Calculated properties

| Crystal | Space group | Case | Theory | Remark | Result | experimental value |
|---|---|---|---|---|---|---|
| Mo3(P2O7)2 | P-1 | - | DFT-r2SCAN | - | formation enthalpy -2.06 eV/atom | - |
| YFe2B2 | I4/mmm, No. 139 | - | DFT-r2SCAN | - | formation enthalpy -0.35 eV/atom | - |
| Th2V2O9 | Cmce | - | r2SCAN+U | - | net magnetic moment μ 0.00 Bohr magnetons per atom | - |
| MgZn3Se4 | P-43m | - | r2SCAN+rVV10 | - | net magnetic moment μ 0.00 Bohr magnetons per atom | - |
| Si4O7S2 | P1, No. 1 | - | DFT-r2SCAN | - | formation enthalpy -2.47 eV/atom | - |
| CuMgO2 | Cmme, No. 67 | - | r2SCAN+U | - | volumetric mass density 5.27 g/cm³; E_hull (compound itself excluded from the hull) 29 meV/atom | - |
| LiBaSrMg2AlN4 | P21/m | (100) surface | DFT-r2SCAN | - | surface energy σ 0.87 J m⁻² | - |
| Cd5In6Al4S20 | I-4, No. 82 | zinc at the indium position (Zn_In) | r2SCAN+rVV10, against HSE06's band edges | - | defect donor level below the conduction band edge 2.25 eV; dopant acceptor level above the VBM 0.99 eV; deepest defect level measured from the nearest band edge 0.99 eV | - |
| LiBiSeI2 | P3c1, No. 158 | - | r2SCAN+D4 | - | interlayer slip barrier per unit area 0.89 meV Å⁻² | - |
| rhombohedral Sb2Se3 | R-3m, No. 166 | spin polarisation off | r2SCAN+rVV10 | - | volumetric mass density 5.86 g/cm³; E_coh 2.99 eV/atom | Sb2Se3 (Pnma): cohesive energy 2.82 eV per atom (heats of formation); Sb2Se3 (orthorhombic, Pnma): density 5.81 g/cm³ |
| SiSe2 | I-42d, No. 122 | - | DD-RSH-CAM with spin-orbit coupling | - | calculated band-gap energy 3.62 eV | SiSe2 (phase not stated): band gap 2.4 eV |
| YSi3 | Cmcm, No. 63 | (041) slab | r2SCAN+rVV10 | - | work function 4.39 eV | - |
| RbAgCuVTe4 | Ama2, No. 40 | - | DFT-r2SCAN | - | calculated band-gap energy 0.67 eV | - |
| TiRe4Si5 | Cmmm, No. 65 | interstitial hydrogen atom (H_i) | DFT-r2SCAN | may include the filling of a band | binding energy Eb of one inserted H atom -1.59 eV | - |
| La5RhTe4 | C2/m, No. 12 | - | r2SCAN+rVV10 | - | mean specific surface energy of the Wulff polyhedron 0.58 J m⁻²; area fraction of the dominant facet family in the Wulff shape 61 %; flatness of the minimum-surface-energy crystal shape 1.21; elongation of the Wulff polyhedron 1.04; Wulff shape sphericity Ψ 0.80; E_form (5 nm NP) -1.426 eV/atom | - |
| ZnGeN2 | P3m1 | - | a calculation of effective masses (r2SCAN on HSE06's structure, without spin-orbit coupling) | - | conduction-band density of states effective mass 0.17 m_e; density of states effective mass of holes mdh 3.76 m_e; mean hole effective mass mh* 0.73 m_e; minimum interband spacing to the next-higher band over near-edge electron states 3.73 eV; lightest principal electron mass 0.18 m_e; heaviest principal electron mass 0.18 m_e | - |